First-principles data

At the r²SCAN level, CsPdF₆ (#148) shows a magnetic moment per atom of 0.12 μ_B/atom.
According to r²SCAN, Li₇Mo₄N₈ (#166) has a formation energy of -0.78 eV per atom.
According to HSE06, Al₃PS₃ (#7) has a calculated smallest direct band-gap energy Eg,dir of 3.00 eV.
According to r²SCAN, YPd₂Si (#62) has a magnetic moment per atom of 0.00 μ_B/atom.
At the r²SCAN level, Sc₂CS (#194) shows a mass per unit volume of 3.62 g/cc, a decomposition energy ΔEd (compound minus competing phases) of 6 meV per atom and an atomization energy per atom of 6.20 eV per atom.
According to r²SCAN, Mn₃Ni₂PtSb₃ (#156) has a cell volume per atom of 18.0 Å³/atom.
According to r²SCAN, LaBi₃Fe₄O₁₂ (#6) has a highest magnetic moment on any atom of 3.81 μ_B, a μ_0M_s of 0.00 T and a min(E_non-FM) − EFM of -274 meV per magnetic atom.
At the r²SCAN level, HfBeSi (#194) shows a mass per unit volume of 8.52 g/cc, a decomposition energy ΔEd (compound minus competing phases) of -89 meV per atom, an atomization energy per atom of 5.63 eV per atom and an electronic density of states at the Fermi level N(EF) of 0.119 per eV per atom.
According to r²SCAN, Ca₃CuO₂F₄ (#123) has a mass per unit volume of 3.82 g/cc, a decomposition energy ΔEd (compound minus competing phases) of 8 meV per atom and an atomization energy per atom of 5.28 eV per atom.
According to HSE06, Ra2LaPaO6 (Fm-3m) has a magnetic moment per atom of 0.00 μ_B/atom.
At the GGA-PBEsol level, Li4SnO4 (C2/m) shows a formation energy of -1.90 eV per atom.
At the r2SCAN+U level, Ni₃Co₄O₉ (#44) shows a highest magnetic moment on any atom of 2.70 μ_B, a μ_0M_s of 0.00 T and a min(E_non-FM) − EFM of -87 meV per magnetic atom.
At the GGA-PBE level, BaHfSiO₅ (#15) shows a cell volume per atom of 14.6 Å³/atom.
At the r2SCAN+U level, Na₂Li₂Cr₃F₁₂ (#86) shows a formation energy of -3.01 eV per atom.
According to GGA-PBE, cubic WC has a magnetic moment per atom of 0.00 μ_B/atom.
According to TASK, Na2SnCl4 (Imma) has a calculated band gap of 4.32 eV.